crystal; system; functional; remark; result
loss of one H atom from adsorbed NH₃ to the Ir(211) surface, leaving NH₂* and H*, at a CH₂CHCH₂ precoverage of 1.8 per nm²; lateral cell area: 1.09 nm²; harmonic transition-state theory on r2SCAN+rVV10//rev-vdW-DF2; the same calculation in rev-vdW-DF2 missed its lab check on clean surfaces' barriers; "log10(k_f/s⁻¹) at 200 °C 4.3; log10(k_f/s⁻¹) at 300 °C 5.8; log10(k_f/s⁻¹) at 400 °C 6.9; log10 of the backward rate constant in site⁻¹ s⁻¹ at 300 °C and unit coverages -1.4"
reaction RuO(EtCp)* → Ru(EtCp)* + O* on Ru(10-15) precovered with 11.8 O per nm²; lateral cell area: 1.35 nm²; harmonic transition-state theory on optB88-vdW//rev-vdW-DF2; "the same calculation in rev-vdW-DF2 missed its lab check on clean surfaces' barriers; the layer rearranges into a higher form than its reference, and a lower one may exist; the search may have missed a lower arrangement of the layer; may be too fast, as any rise to the separated fragments isn't counted"; "log10(k_f/s⁻¹) at 200 °C 2.7; log10(k_f/s⁻¹) at 300 °C 4.5; log10(k_f/s⁻¹) at 400 °C 5.7"
the reaction CH3OH* → CH3O* + H* on Mo(110) precovered with 1.8 CH2CHCHCH2 per nm²; 1.12 nm² cell; harmonic transition-state theory on rev-vdW-DF2; "this method missed its lab check on clean surfaces' barriers; the layer has a lower arrangement that the search missed"; "log10(k_f/s⁻¹) at 200 °C 13.0; log10(k_f/s⁻¹) at 300 °C 13.1; log10(k_f/s⁻¹) at 400 °C 13.1; log10 of the backward rate constant in site⁻¹ s⁻¹ at 300 °C and unit coverages -1.8"
reaction Rh(MeCp)(chd)* → Rh(cyclo[C(CH2)CHCHCHCH])(chd)* + H* on Rh(100); chd: 1,3-cyclohexadiene; harmonic transition-state theory on RPBE//rev-vdW-DF2; "an adsorbed state has a lower form, perhaps behind a barrier; the reactant is unbound in this method, so this means little"; "log10(k_f/s⁻¹) at 200 °C 9.1; log10(k_f/s⁻¹) at 300 °C 9.8; log10(k_f/s⁻¹) at 400 °C 10.2"